DFT-LDA predicts that Ti<sub>3</sub>GeO<sub>8</sub> (C222) has an energy of mixing from TiO2 and GeO2 in the I41/amd structure of 8.386 meV/atom.